Simulation summary

crystal  space group  case  method  remark  result
4H-silicon carbide  -  Fe replacing C, 4H polytype, quasi-cubic (k) C site, charge state +1, 1 unpaired electron, Fe relaxed off-site into an interstitial-beside-vacancy configuration, no free-carrier scattering, direction-averaged  HSE06 (partly with r2SCAN force constants) + T-matrix and Boltzmann transport  the same calculation in r2SCAN missed its lab check on dopants that give free carriers; the defect's scattering is probably a little low; leaves out scattering by the defect's spin or reorientation; may not be converged in the phonon mesh; from a small supercell, whose images affect the defect strongly  phononic thermal conductivity at 300 K with 1 × 10¹⁷ defects per cubic centimeter 467 W m⁻¹ K⁻¹; κ_ph (T = 300 K, n_def = 1 × 10¹⁸ cm⁻³) 435 W m⁻¹ K⁻¹; phonon contribution to the thermal conductivity at 300 K with 1 × 10¹⁹ defects per cm³ 314 W m⁻¹ K⁻¹; phononic thermal conductivity at 300 K with 1 × 10²⁰ defects per cubic centimeter 155 W m⁻¹ K⁻¹
aluminum antimonide  -  S replacing Sb, charge state +1, free-carrier scattering neglected, defect concentration 1 × 10²⁰ cm⁻³  r2SCAN + T-matrix and Boltzmann transport  this method missed its lab check on dopants that give free carriers; the defect's scattering is probably a little low  lattice thermal conductivity κ_L at 300 K for a boundary mean free path of 20 nm 4.57 W m⁻¹ K⁻¹; lattice thermal conductivity κ_L at 300 K for a boundary mean free path of 100 nm 9.73 W m⁻¹ K⁻¹; lattice thermal conductivity κ_L at 300 K for a boundary mean free path of 1000 nm 19.3 W m⁻¹ K⁻¹
indium arsenide  -  Mn replacing In, net charge: -1, unpaired electrons: 5, free-carrier scattering omitted  PBEsol (partly with r2SCAN force constants) + T-matrix and Boltzmann transport  the same calculation in r2SCAN missed its lab check on dopants that give free carriers; the defect's scattering is probably a little low; leaves out scattering by the defect's spin or reorientation; the change in the bonds probably reaches beyond the atoms calculated; the host's gap nearly or wholly closes in this functional  phononic thermal conductivity at 300 K with 1 × 10¹⁷ defects per cubic centimeter 20.8 W m⁻¹ K⁻¹; κ_ph (T = 300 K, n_def = 1 × 10¹⁸ cm⁻³) 20.7 W m⁻¹ K⁻¹; phonon contribution to the thermal conductivity at 300 K with 1 × 10¹⁹ defects per cm³ 19.8 W m⁻¹ K⁻¹; phononic thermal conductivity at 300 K with 1 × 10²⁰ defects per cubic centimeter 15.1 W m⁻¹ K⁻¹; lattice thermal conductivity at 300 K for a defect concentration of 1 × 10²¹ cm⁻³ 7.59 W m⁻¹ K⁻¹
zinc-blende GeSi  F-43m  Mg replacing Si, ordered structure, neutral charge state, 2 unpaired electrons, defect concentration 1×10²⁰ cm⁻³  PBEsol (partly with r2SCAN force constants) + T-matrix and Boltzmann transport  the same calculation in r2SCAN missed its lab check; leaves out scattering by the defect's spin or reorientation; the change in the bonds probably reaches beyond the atoms calculated; rough, as its electronic state depends on the k-points; the real, disordered material conducts heat much less well  lattice thermal conductivity κ_L at 300 K for a boundary mean free path of 20 nm 6.60 W m⁻¹ K⁻¹; lattice thermal conductivity κ_L at 300 K for a boundary mean free path of 100 nm 12.0 W m⁻¹ K⁻¹; lattice thermal conductivity κ_L at 300 K for a boundary mean free path of 1000 nm 19.9 W m⁻¹ K⁻¹
beta-Si3N4  P63/m  Bi on Si's site, charge -1, Bi relaxed off the site, like an interstitial beside a vacancy, no free-carrier scattering, 1e20 defects/cm³, averaged over directions  HSE06 (partly with r2SCAN force constants) + T-matrix and Boltzmann transport  the same calculation in r2SCAN missed its lab check on dopants that give free carriers; the defect's scattering is probably a little low; this method makes the pure crystal's conductivity far too high  lattice thermal conductivity κ_L at 300 K including only the force-constant perturbation of the defect 87.5 W m⁻¹ K⁻¹
indium gallium zinc oxide  R3m  Sb replacing Zn, ordered supercell, q = +2, 1 unpaired e⁻, free carriers excluded as phonon scatterers, 1×10²⁰ defects/cm³, averaged over all directions  HSE06 (partly with r2SCAN force constants) + T-matrix and Boltzmann transport  the same calculation in r2SCAN missed its lab check on dopants that give free carriers; the defect's scattering is probably a little low; leaves out scattering by the defect's spin or reorientation; the real, disordered material conducts heat much less well  lattice thermal conductivity κ_L at 300 K for a boundary mean free path of 20 nm 4.55 W m⁻¹ K⁻¹; lattice thermal conductivity κ_L at 300 K for a boundary mean free path of 100 nm 6.62 W m⁻¹ K⁻¹; lattice thermal conductivity κ_L at 300 K for a boundary mean free path of 1000 nm 8.94 W m⁻¹ K⁻¹
silicon  -  substitutional Mn, net charge: +1, unpaired electrons: 2, free-carrier scattering omitted  HSE06 (partly with r2SCAN force constants) + T-matrix and Boltzmann transport  the same calculation in r2SCAN missed its lab check on dopants that give free carriers; leaves out scattering by the defect's spin or reorientation; from a small supercell, whose images affect the defect strongly  phononic thermal conductivity at 300 K with 1 × 10¹⁷ defects per cubic centimeter 173 W m⁻¹ K⁻¹; κ_ph (T = 300 K, n_def = 1 × 10¹⁸ cm⁻³) 168 W m⁻¹ K⁻¹; phonon contribution to the thermal conductivity at 300 K with 1 × 10¹⁹ defects per cm³ 140 W m⁻¹ K⁻¹; phononic thermal conductivity at 300 K with 1 × 10²⁰ defects per cubic centimeter 76.5 W m⁻¹ K⁻¹
beta-Ga2O3  C2/m  Fe on Ga's site, octahedral Ga site, charge +1, 2 unpaired electrons, no free-carrier scattering, 1e20 defects/cm³, averaged over directions  HSE06 (partly with r2SCAN force constants) + T-matrix and Boltzmann transport  the same calculation in r2SCAN missed its lab check on dopants that give free carriers; the defect's scattering is probably a little low; leaves out scattering by the defect's spin or reorientation; the change in the bonds probably reaches beyond the atoms calculated  lattice thermal conductivity κ_L at 300 K for a boundary mean free path of 20 nm 5.36 W m⁻¹ K⁻¹; lattice thermal conductivity κ_L at 300 K for a boundary mean free path of 100 nm 8.54 W m⁻¹ K⁻¹; lattice thermal conductivity κ_L at 300 K for a boundary mean free path of 1000 nm 12.8 W m⁻¹ K⁻¹